DFT results

| formula | symmetry | case | lab value | method | remark | result |
|---|---|---|---|---|---|---|
| ZrHf3S8 | - | sheet | - | HSE06@PBE | - | theoretical band-gap energy 2.19 eV |
| Bi$_4$NiGa$_7$O$_{18}$ | P2, monoclinic | - | - | r2SCAN meta-GGA | - | max. atomic spin moment m$_s$ 0.930 Bohr magnetons |
| Fe₂MnNiB₂ | Fmm2, No. 42 | - | - | DFT (PBE) | - | DOS near E$_F$ (about ±0.2 eV) 0.607 states/eV per atom; degree of spin polarisation around E$_F$ 8.66 %; max. atomic spin moment m$_s$ 2.192 Bohr magnetons |
| NaH$_2$OCl | Cmcm, orthorhombic | - | - | DFT (PBEsol) | - | enthalpy of formation -1.40 eV per atom |
| ZrN | P6$_3$/mmc, hexagonal | +1% [0001] uniaxial strain, lateral dimensions fixed | - | DFT (PBEsol) | doubtful | ⟨v$_F$⟩ 4.722 10⁵ m/s |
| LiBH$_8$O$_7$ | P$\bar{1}$, triclinic | - | - | MACE-MPA-0+D3(BJ) (machine-learned potential) | - | enthalpy of formation -1.44 eV per atom |
| ScGe$_2$InTe$_5$ | P3m1, trigonal | - | - | rev-vdW-DF2 | - | density 6.005 g/cm^3; mean nearest-neighbour (NN) spacing 2.913 angstrom; a 4.209 angstrom; unit-cell edge length c 17.00 angstrom; mean In-site bond distance (CN = 6) 3.041 angstrom |
| Sb$_2$Te$_2$S | R3m, rhombohedral | - | - | PBE+D3(BJ) | - | hole effective mass (harmonic mean over directions) 0.179 m₀; isotropic shear modulus μ (Hill approximation) 25.41 GPa; E$_{VRH}$ 63.32 GPa; second-order elastic constant C$_{11}$ 85.66 GPa; second-order elastic constant C$_{12}$ 26.32 GPa |
| GeSiO$_4$ | Cmmm, orthorhombic | (001)-plane biaxial strain: -1.5% | - | GW (G₀W₀@PBE) | - | theoretical band-gap energy 5.82 eV |
| LiLaVAs$_2$ | Pmmm, orthorhombic | - | - | DFT (PBEsol) | - | magnetization M 0.42 μ_B/atom |
| BiSbS$_2$I$_2$ | Pmn2$_1$, orthorhombic | - | - | HSE06+D3(BJ) | - | theoretical minimum direct band gap 2.352 eV |
| AlN | - | sheet | - | PET-OMat-S (machine-learned potential) | without LO-TO splitting | highest-frequency Γ mode without LO–TO splitting 858 cm^-1 |
| CdZn$_5$S$_3$Se$_3$ | Cm, monoclinic | (001)-plane biaxial strain: -0.5% | - | DFT (PBE) | - | m$_e$* 0.13 m₀ |
| In$_2$GaAl$_3$N$_6$ | Cm, monoclinic | -2.4% axial strain in the [100] direction | - | DFT (PBEsol) | - | strain energy E$_s$ 5.263 meV atom⁻¹; uniaxial stress (+ tensile, − compressive) -5.651 GPa |
| SiC | P$\bar{6}$m2, hexagonal | - | SiC (β, cubic, F-43m): formation enthalpy = -65.3 kJ/mol, or -0.338 eV/atom (298 K) | DFT (PBE) | doubtful: it includes the strain energy of another functional's geometry | enthalpy of formation 1.04 eV per atom |
| hexagonal CsMgCl$_3$ | P6$_3$/mmc, hexagonal | (0001)-plane biaxial strain: -3.6% | - | DFT (PBE) | - | V/N 28.1 Å^3/atom |
| Sb$_2$S$_3$ | R$\bar{3}$m, rhombohedral | (0001)-plane biaxial strain: -1.2% | - | PBE+D3(BJ) | - | ε$_⊥$ (normal to the (0001) plane) 1.200 % |
| TiWAl$_2$ | Pmmm, orthorhombic | - | - | r2SCAN meta-GGA | - | V/N 15.5 Å^3/atom |
| CoFe | Pm$\bar{3}$m, cubic | +2% axial strain in the [111] direction | - | MACE-MPA-0 (machine-learned potential) | - | strain energy E$_s$ 4.940 meV atom⁻¹; uniaxial stress (+ tensile, − compressive) 6.681 GPa |
| Ge2HfN4 | Cc | - | - | DFT (PBEsol) | - | V/N 11.7 Å^3/atom |
| ZrWMo$_2$Si$_4$ | Pmm2, orthorhombic | - | - | PET-OMat-S (machine-learned potential) | - | isotropic shear modulus μ (Hill approximation) 63.54 GPa; E$_{VRH}$ 169.4 GPa; polycrystalline Poisson's ratio ν (Hill average) 0.333; isotropic aggregate V$_P$ 5.793 km s⁻¹; transverse elastic wave velocity in the polycrystal 2.897 km s⁻¹; Debye temperature Θ$_D$ from the average sound velocity 384.9 K |
| VSe$_2$ | P$\bar{3}$m1, trigonal | constrained to the HfSe$_2$ lattice | - | r2SCAN meta-GGA | - | magnetization M 0.36 μ_B/atom |
| Cd$_2$SSe | P3m1, trigonal | - | - | DFT-LDA | - | second-order elastic constant C$_{33}$ 95.96 GPa; second-order elastic constant C$_{44}$ 13.23 GPa; polycrystalline Poisson's ratio ν (Hill average) 0.385; isotropic aggregate V$_P$ 3.960 km s⁻¹; transverse elastic wave velocity in the polycrystal 1.710 km s⁻¹; Debye temperature Θ$_D$ from the average sound velocity 194.8 K |
| La2O3 | P6/mmm | - | La2O3 (P-3m1): band gap = 6.0 eV (approximate) | HSE06@PBE | - | theoretical band-gap energy 3.09 eV |
| CoRhAl$_2$ | P4/mmm, tetragonal | - | - | optB86b-vdW | - | DOS near E$_F$ (about ±0.2 eV) 0.363 states/eV per atom; ⟨v$_F$⟩ 3.546 10⁵ m/s; degree of spin polarisation around E$_F$ 23.44 %; max. atomic spin moment m$_s$ 0.258 Bohr magnetons |
| CdZn$_3$Se$_4$ | Amm2, orthorhombic | - | - | Stillinger-Weber (force field) | - | V/N 23.9 Å^3/atom |
| Rb8SnGeS8 | F-43m | +0.5% uniaxial strain along [001] | - | MACE-MPA-0 (machine-learned potential) | - | strain energy E$_s$ 0.049 meV atom⁻¹; uniaxial stress (+ tensile, − compressive) 0.086 GPa |
| Ag$_5$FeO$_4$ | Aea2, orthorhombic | - | - | PBE+U | - | a 5.612 angstrom; b 9.750 angstrom; unit-cell edge length c 11.25 angstrom |
| GeTe | - | two-dimensional crystal | - | WC | - | theoretical band-gap energy 0.61 eV |
| delta-HfN | - | constrained to the ScN lattice | unstrained HfN (cubic, Fm-3m): shear modulus = 202 GPa; unstrained HfN (fcc, Fm-3m): Young's modulus = 530 GPa; unstrained HfN (rock salt, Fm-3m): C12 = 119 GPa, C44 = 150 GPa | DFT (PBEsol) | - | DOS near E$_F$ (about ±0.2 eV) 0.294 states/eV per atom; ⟨v$_F$⟩ 11.20 10⁵ m/s; isotropic shear modulus μ (Hill approximation) 174.4 GPa; E$_{VRH}$ 440.4 GPa; second-order elastic constant C$_{12}$ 119.6 GPa; second-order elastic constant C$_{44}$ 124.4 GPa |
| Mg$_2$CdZn$_3$Se$_6$ | P3m1, trigonal | (11$\bar{2}$0)-plane biaxial strain: +1% | - | PBE0@PBE | - | theoretical band-gap energy 2.69 eV |
| wurtzite GaN | P63mc | +1.5% biaxial strain in the (0001) plane | - | DFT (PBE) | - | strain energy E$_s$ 5.873 meV atom⁻¹; mean in-plane normal stress in the tension-positive convention 5.319 GPa |